Computed values

At the rev-vdW-DF2 level, the band of the Si-O stretch of OH bonded to Si (mixed with the motion of the slab's own bonds; the higher in wavenumber of 2 such; one mode per cell) at the reacting site before the step O-H* + SiMe3Cl → O-SiMe2Cl* + CH4 on amorphous SiO₂ with a surface OH density of 4.1 nm⁻² (computational cell 1.5 nm² in area) (remark: such values missed their lab check in r2SCAN+rVV10; one small patch, and a learned potential made the glass) shows a harmonic frequency of 933 cm⁻¹.
According to PBEsol at r²SCAN's lattice, a Te_Si-C_Si pair in Si (charge 0, C3v symmetry, local vibrational mode: the only one, 2-fold degenerate) has a harmonic vibrational frequency (64-site supercell, single k-point) of 789 cm⁻¹.